Calculated properties

Ca₂AuAs (Fm3̄m)
functional: GGA-PBEsol
remark: without LO-TO splitting
highest optical phonon frequency at Γ: 195 cm-1

AgGa₂BiTe₂ (I4̄m2)
functional: r²SCAN
remark: without LO-TO splitting
highest optical phonon frequency at Γ: 212 cm-1

A15 tungsten, ε_[110] = +0.5%, uniaxial
functional: HSE06
remark: without LO-TO splitting
highest optical phonon frequency at Γ: 249 cm-1

VCoGe (P6₃/mmc)
functional: r²SCAN
remark: without LO-TO splitting
highest optical phonon frequency at Γ: 300 cm-1

palladium ditelluride (PdTe₂) (P3̄m1)
functional: r2SCAN+D3(BJ)
remark: without LO-TO splitting
highest optical phonon frequency at Γ: 182 cm-1

monoclinic aluminum niobate, ε_[010] = +1.5%, uniaxial
functional: GGA-PBEsol
remark: without LO-TO splitting
highest optical phonon frequency at Γ: 920 cm-1

Mg2CdSc6In3 (C2/m), +1.2% biaxial strain in the (100) plane
functional: PET-MAD-S 1.6 (machine-learned potential)
remark: without LO-TO splitting
highest optical phonon frequency at Γ: 281 cm-1

Al₃BN₂P₂ (P4̄m2), under biaxial strain of +2.4% in the (001) plane
functional: HISS
remark: without LO-TO splitting
highest optical phonon frequency at Γ: 749 cm-1